DFT results

Task: estimate the r2SCAN with HSE06 band edges result for O vacancy in LiC2O2 [C2/m] (site 4h at 0 0.26 0.5, in the growth that favours it most).
Answer: formation energy with the Fermi level at midgap 2.43 eV

Task: estimate the r2SCAN with HSE06 band edges result for a copper-site vacancy (V_{Cu}) in CuGaTeS [Cc] (in the growth that favours it most).
Answer: formation energy with the Fermi level at midgap -0.20 eV

Q: What does r2SCAN+rVV10 with HSE06 band edges give for N on Se's site in Cd4ZnSe5 [R3m] (site 3a at 0 0 0.65, in the growth that favours it most) (remark: further charges may be stable)?
A: The formation energy with the Fermi level at midgap is 2.73 eV.

Q: What does r2SCAN with HSE06 band edges give for nitrogen at the selenium position (N_{Se}) in AgCuGa2Se4 [I-4] (in the growth that favours it most)?
A: The formation energy with the Fermi level at midgap is 2.31 eV.